Simulation summary

formula & case & theory & remark & result \\
\hline
the aqueous cleavage of the Si-O bond of Si(OSiH3)2(CH3)-OSiH3 (a cluster model of a low-k organosilicate) by NH3 & 3 further explicit waters, etchant at 1 mol/L, associative path & LC-ωPBE-D3(BJ)/SMD//B3LYP-D4 & this method missed its lab check & Gibbs energy of the reactant complex relative to the separated reactants (25 °C) 35.4 kJ/mol; Gibbs energy of the first transition state relative to the separated reactants (Si-N forms, 25 °C) 70.9 kJ/mol; Gibbs energy of the intermediate relative to the separated reactants (adduct, 25 °C) 65.3 kJ/mol; Gibbs energy of the second transition state relative to the separated reactants (Si-O breaks, 25 °C) 134.0 kJ/mol; Gibbs energy of the product complex relative to the separated reactants (25 °C) 73.6 kJ/mol \\
hydrogen loss from adsorbed (CH$_{3}$)$_{3}$CN ((CH$_{3}$)$_{3}$CN* → CH$_{3}$C(CH$_{2}$)(CH$_{3}$)N* + H*) on the Mo/Si-terminated (110) slab of tetragonal MoSi$_{2}$ & - & harmonic transition-state theory on rev-vdW-DF2 & this method missed its lab check on barriers & log10 of the forward rate constant in s⁻¹ (200 °C) 1.9; log10 of the forward rate constant in s⁻¹ (300 °C) 3.7; log10 of the forward rate constant in s⁻¹ (400 °C) 5.0; log10 of the backward rate constant in s⁻¹ (300 °C, per site at unit coverages) 7.0 \\
AlN & N vacancy paired with interstitial H, charge +2, C3v symmetry, local vibrational mode: the only one, 2-fold degenerate & r²SCAN & the H fills the vacancy & harmonic wavenumber 962 cm-1 \\
gaseous GaMe2(Me-amd) & name: (N,N'-dimethylacetamidinato)dimethylgallium & binary-encounter-Bethe (BEB) theory on Hartree-Fock orbitals with an ωB97M-V threshold & not checked against measurements & total electron-impact ionization cross section at 8 eV 0.0553 Å²; total electron-impact ionization cross section at 10 eV 0.488 Å²; total electron-impact ionization cross section at 12 eV 1.25 Å²; total electron-impact ionization cross section at 15 eV 3.04 Å²; total electron-impact ionization cross section at 20 eV 7.85 Å²; total electron-impact ionization cross section at 30 eV 15.1 Å² \\
a free-standing (110) film of 4 cation layers cut from rutile (P42/mnm) TiO2 & at -2% biaxial strain, bare & r2SCAN+rVV10 & not checked against measurements & mean bond length in cation layer 1 (counted from the surface, mean of both faces) 1.899 Å; mean bond length in cation layer 2 (counted from the surface, mean of both faces) 1.916 Å \\
one Mo atom on free-standing monolayer 1H-MoS2 with Re in place of one Mo & - & rev-vdW-DF2 on r2SCAN+rVV10 geometries & the same calculation in r2SCAN+rVV10 missed its lab check & energy relative to the free atom (at the transition state for passing through) -0.99 eV; energy relative to an adatom on the pristine sheet (at the transition state for passing through) 0.72 eV \\
gaseous Al(SiMe3)Cl2 & name: dichloro(trimethylsilyl)aluminium & r2SCAN-D4//ωB97X-D3(BJ) & not checked against measurements & vertical ionization energy 9.01 eV; adiabatic ionization energy 8.25 eV; vertical electron affinity 0.31 eV; adiabatic electron affinity 1.11 eV; anion vertical detachment energy 1.99 eV \\
gaseous Si(GeH3)(OMe)2 & name: (germyl)dimethoxosilicon & ωB97M-V//ωB97X-D3(BJ) & not checked against measurements & adiabatic electron affinity 1.75 eV \\
cubic SiC (3C, F-43m) with 6.25% of the silicon atoms replaced by antimony (3.0×10²¹ cm⁻³) & periodic neutral impurities, r2SCAN lattice of the undoped host, spin-orbit coupling neglected & LAK on r2SCAN geometries & the same calculation in HSE06 missed its lab check & Fermi level above the valence band edge 2.940 eV; optical effective mass of the electrons 0.418 m_e; unscreened plasma energy 3.16 eV \\
N,N'-dimethylacetamidinate detachment step Al(CH$_{3}$CH(CH$_{2}$)CH$_{3}$)2(Me-amd)(ad) → Al(CH$_{3}$CH(CH$_{2}$)CH$_{3}$)2(ad) + Me-amd(ad) on the Al/Ni-terminated (110) facet of NiAl & Me-amd: N,N'-dimethylacetamidinate & RPBE//rev-vdW-DF2 & this method puts whole depositions too far uphill & reaction energy (each species adsorbed separately) -0.34 eV \\
rutile TiO$_{2}$ with 1 Ti replaced by Si in a supercell of 8 formula units & epitaxial (110) film, -2% in-plane biaxial strain, C2/m symmetry & r2SCAN+rVV10 & not checked against measurements; for one orientation of the dopants & share of O in the valence band edge 0.97; share of Ti in the conduction band edge 0.91; share of O in the conduction band edge 0.08 \\
W (110), bare & reaction Hf(OtBu)4 → C16H35HfO4* + H* (by C-H scission; Hf(OtBu)4 = tetrakis(tert-butoxo)hafnium) at a full inhibitor layer of butylphosphonic acid (bound by BuPO3H2 → PC4H10O3* + ½ H2; 5.4 per nm²), lateral cell area 1.48 nm², under 10 Pa of gas & transition-state theory on optB88-vdW//r2SCAN+rVV10 & not checked against measurements; a surface atom is drawn up, over an unknown barrier; from a constrained structure, not a true saddle; with estimated vibrations & log10 of the rate constant of the reaction from the adsorbed state in s⁻¹ (250 °C) -64.9 \\
Sc-Ta co-doped Pbcn ZrO$_{2}$ (12.5 cat.% Sc, 12.5 cat.% Ta) & relaxed lattice parameters and positions (zero stress), one Zr$_{24}$Sc$_{4}$Ta$_{4}$O$_{64}$ SQS, no configurational averaging & PBEsol & not checked against measurements & energy relative to the polar Pca21 phase 67.8 meV per formula unit \\
CO2 adsorbed on bare Cu2O(111) & coverage 0.81 per nm², intact & ωB97M-V//r2SCAN+rVV10 & distant slab atoms move, so it may depend on the cell's size; the surface is metastable, as it has a lower form & adsorption energy (negative if bound) -0.44 eV \\
amorphous InGaZnO4 & In atom (bonded to 6 O; 4.00 Å from the defect) at interstitial H (charge -1; as H on metal; nearest metals Zn at 1.8 Å, In at 1.8 Å, In at 2.6 Å, In at 3.2 Å and Ga at 3.3 Å) & LAK on r2SCAN geometries & such values missed their lab check, which had only other elements; a learned potential made the glass; usually not the lowest form at this charge; includes a lasting rearrangement of the glass & quadrupole coupling C_Q of ¹¹⁵In -192 MHz \\
Ta((CH$_{3}$)$_{3}$CNH)(NH$_{3}$)(ad) → Ta(NH$_{3}$)(ad) + (CH$_{3}$)$_{3}$CNH(ad) (ε-TaN(10$\bar{1}$1) slab, N termination) & - & rev-vdW-DF2 & this method puts whole depositions too far uphill & reaction energy (each species adsorbed separately) 0.03 eV \\
4H-SiC (P63mc) with a substitutional Bi concentration of 3.0×10²¹/cm³ (6.25% of Si lattice sites) & periodic array of neutral dopants, site beside 4 C (quasi-cubic), at the undoped r2SCAN lattice, a competing form, moved to the site beside 4 C (hexagonal), site symmetry 3m & r²SCAN & not checked against measurements & energy relative to the preferred form with site symmetry 3m 0.13 eV; mean nearest-neighbor distance of Bi 2.121 Å; shortest nearest-neighbor distance of Bi 2.115 Å; longest nearest-neighbor distance of Bi 2.140 Å; displacement of Bi from the lattice site 0.02 Å \\
gaseous WFCl2 & name: dichlorofluorotungsten & ωB97M-V//ωB97X-D3(BJ) & - & W 5d share of the orbital emptied by vertical ionization 79 %; F 2p share of the orbital emptied by vertical ionization 10 %; Cl 3p share of the orbital emptied by vertical ionization 8 %; root-mean-square radius of the orbital emptied by vertical ionization 1.4 Å \\
otherwise H-saturated Ge(110) surface & band of the Ge-H stretch of GeH bonded to three Ge (2 modes per cell) at the reacting site after the step GeH4(g) → GeH3* + H* (at two bonded surface atoms (bare Ge and bare Ge)), simulation cell of 1.4 nm² & rev-vdW-DF2 & not checked against measurements; the product may have lower forms & infrared intensity (per cell, field normal to the surface) 20 km/mol \\
amorphous indium gallium oxide with an atomic In:Ga ratio of 1:5 & O atom (bonded to 1 In and 2 Ga; 3.62 Å from the defect) at interstitial H (charge +1; as a hydroxyl; nearest metals Ga at 2.3 Å, Ga at 2.4 Å, Ga at 2.5 Å, In at 3.1 Å and In at 3.2 Å) & r²SCAN & not checked against measurements; a learned potential made the glass; without the cell's charged background, about 0.2 eV higher per unit of positive charge; with the core hole its sign may differ & initial-state O 1s binding-energy shift (relative to its element's mean in the defect-free film) 0.21 eV; initial-state O 1s binding-energy shift (relative to the same atom without the defect) 0.13 eV \\
amorphous Si$_{3}$N$_{4}$ with surface densities of 4.3 NH$_{2}$ and 4.3 NH per nm² & tetrakis(tert-butoxo)hafnium adsorbed on a full inhibitor layer of acetic acid (bound by AcOH + NH2* → C2H3O2* + NH3; 4.3 per nm²), less one molecule per cell,, supercell area of 1.16 nm² & r2SCAN+rVV10 & not checked against measurements; crowded by its periodic images; one patch of a glass that a learned potential made; the slab has a lower form & molecular adsorption energy (negative if bound) -1.33 eV \\
gaseous TaCl4(NHtBu) & name: (tert-butylamido)tetrachlorotantalum & B2GP-PLYP-D3(BJ)//ωB97X-D3(BJ) & not checked against measurements & vertical ionization energy 9.89 eV; vertical electron affinity 1.64 eV; adiabatic electron affinity 2.05 eV; anion vertical detachment energy 2.34 eV \\
CH$_{3}$NH* → CH$_{3}$N* + H* on the Al-terminated Al$_{3}$Ti(110) surface & - & rev-vdW-DF2 & this method missed its lab check & activation barrier from the adsorbed reactant 0.84 eV \\
amorphous Al2O3 between TiN(001) electrodes with 5.2 more O per nm² & Al atom (bonded to 3 O at 1.72 to 1.77 Å and 1 N at 1.88 Å; bonded to the added N; 2.6 Å into the amorphous Al2O3 from the electrode's outer plane) at interstitial N (1.0 Å outside the electrode's outer plane) in a stack & LAK ΔSCF on r2SCAN geometries & atoms' shifts narrowly missed their lab check; one small model of the interface; the stack has a lower, rebuilt form; includes a wider rearrangement of the stack; atoms move off their sites; the oxide's binding energies are probably too high & core-level Al 2p binding energy (from the Fermi level, calibrated to one measured line) 73.63 eV \\